Simulation summary

gaseous GeF4(NHMe2), name: (dimethylamine)tetrafluorogermanium | G0W0@ωB97X-D3(BJ)//ωB97X-D3(BJ) (remark: not checked against measurements) | binding energy of occupied level 16, counted from the highest, with levels of like energy grouped 22.9 eV | binding energy of occupied level 17, counted from the highest, with levels of like energy grouped 24.5 eV | binding energy of occupied level 18, counted from the highest, with levels of like energy grouped 30.4 eV | binding energy of occupied level 19, counted from the highest, with levels of like energy grouped 35.4 eV | binding energy of occupied level 20, counted from the highest, with levels of like energy grouped 36.5 eV
gaseous SeCl(NEt2), name: chloro(diethylamido)selenium | G0W0@ωB97X-D3(BJ)//ωB97X-D3(BJ) (remark: not checked against measurements) | binding energy of occupied level 16, counted from the highest, with levels of like energy grouped 20.5 eV | binding energy of occupied level 17, counted from the highest, with levels of like energy grouped 21.9 eV | binding energy of occupied level 18, counted from the highest, with levels of like energy grouped 23.4 eV | binding energy of occupied level 19, counted from the highest, with levels of like energy grouped 24.8 eV | binding energy of occupied level 20, counted from the highest, with levels of like energy grouped 25.1 eV | binding energy of occupied level 21, counted from the highest, with levels of like energy grouped 28.7 eV